Within ωB97X-D3(BJ), the gas-phase protolysis Hf(NH2)Cl3 + NH3 → Hf(NH2)2Cl2 + HCl is found to have a Hf-Cl distance (reacting bond in the first reactant) of 2.34 Å, a Hf-Cl Mayer bond order (reacting bond in the first reactant) of 1.11, a Hirshfeld charge on the Hf in the first reactant of 0.70 e, a H-N distance (reacting bond in the second reactant) of 1.01 Å and a H-N Mayer bond order (reacting bond in the second reactant) of 1.00.